First-principles data

According to DD-RSH-CAM, interstitial Ru in 2H-molybdenum ditelluride (P63/mmc) has a distance from the Ru atom to its nearest neighbour, Mo (charge +1) of 2.59 Å, a distance from the Ru atom to its nearest neighbour, Te (charge 0) of 2.59 Å and a distance from the Ru atom to its nearest neighbour, Mo (charge -1) of 2.41 Å.